First-principles data

SCAN run on Y3CuAg2Sn3 [P-62m] (remark: doubtful: it includes the strain energy of another functional's geometry) finished: formation energy = -0.63 eV atom⁻¹
GLLB-SC run on Pb6STe5 [C2/m, No. 12] (remark: doubtful) finished: electron band mass = 0.16 m0
r2SCAN0 run on CS2 (carbon bisulfide) [P4_2/mnm, No. 136], at 2 GPa finished: theoretical energy band gap = 4.25 eV
MACE-MPA-0 (machine-learned potential) run on PbGeTeO6 [P312, No. 149] finished: formation energy = -1.51 eV atom⁻¹
SevenNet-l3i5 (machine-learned potential) run on NiAgAl4 [P4/mmm] (remark: without LO-TO splitting) finished: highest optical phonon frequency at Γ = 330 cm^-1
WC run on CaPb2S3 (calcium lead sulfide) [P-3m1, No. 164] finished: theoretical energy band gap = 1.08 eV
rMS-RPBEl run on CaCoGe (calcium cobalt germanide) [P4/nmm, No. 129], at 6 GPa finished: V/N = 17.6 Å³ per atom
mBEEF run on NiRu6Al [P4/mmm], on the lattice of NiCu6Al finished: density of states N(E) averaged over approximately E_F ± 0.2 eV = 1.049 states/eV per atom
PET-MAD-S 1.6 (machine-learned potential) run on intermetallic Nb6Cr [C2/m, No. 12], (010)-plane biaxial strain: +3%, cell clamped out of plane finished: energy difference ΔE with respect to the unstrained lattice = 26.93 meV atom⁻¹, mean in-plane stress σ_∥ (positive = tensile) = 8.290 GPa
HSE06+D3(BJ) run on C4H5IN2O [P-1, No. 2], at 4 GPa finished: theoretical E_g^dir = 4.544 eV, hole conductivity effective mass (directional harmonic mean) = 2.282 m0
LDA run on MnNiSi (manganese nickel silicide) [P6_3/mmc, No. 194], at 3 GPa finished: density of states N(E) averaged over approximately E_F ± 0.2 eV = 0.821 states/eV per atom, spin polarization near the Fermi level = -30.85 %, maximum spin magnetic moment on a single atom = 1.698 μB, E_MCA (positive: easy axis, negative: easy plane) = 0.031 meV atom⁻¹, magneto-crystalline anisotropy energy (MAE) per volume (positive values favour an easy axis) = 0.472 MJ/m³, element-resolved orbital moment for the most magnetic element = 0.023 μB
r2SCAN+rVV10 run on TaW3S8 [P-6m2] (remark: doubtful) finished: density of states N(E) averaged over approximately E_F ± 0.4 eV = 0.178 states/eV per atom